With LDA (VWN), we obtain for Ba2ZrPbO6 (space group Fm-3m, cubic) (remark: doubtful: it includes the strain energy of another functional's geometry) an alloy formation enthalpy from the Pm-3m parent compounds BaZrO3 and BaPbO3 of -21.69 meV/atom.